Simulation summary

2-manganese tetraphosphide | HSE06 + spin-orbit coupling | ratio of electrical conductivity to relaxation time at 900 K without doping 0.00092 ×10¹⁸ per Ω m s